compound & space group & system & theory & remark & atomic volume [Å^3/atom] \\
\hline
cubic VCd$_{3}$ & Pm$\bar{3}$m, #221 & -1% [110] uniaxial strain & MACE-MPA-0 (machine-learned potential) & not the ground state & 19.7 \\